DFT results

Compound & Space group & Method & ΔE_f [eV/atom] \\
\hline
Sc₅PS₄ & Immm & PBEsol & -1.95 \\